Within r2SCAN+U+rVV10, VO2Te (space group C2/m) is found to have a saturation magnetisation μ_0M_s of 0.20 T and a spin polarization ratio at the Fermi level of 25 %. Sr2ZnScO5 (space group Cmc21) was studied in r2SCAN meta-GGA, where its saturation magnetisation μ_0M_s equals 0.097 T and its spin polarization ratio at the Fermi level equals -99 %. Within r2SCAN meta-GGA, Ti2Co2Ni2GaAl (space group P-4m2, #115) is found to have a saturation magnetisation μ_0M_s of 0.47 T and a spin polarization ratio at the Fermi level of 94 %. La5Zn2Sb (space group I4/mcm, #140) was studied in r2SCAN meta-GGA, where its saturation magnetisation μ_0M_s equals 0.030 T and its spin polarization ratio at the Fermi level equals -9 %.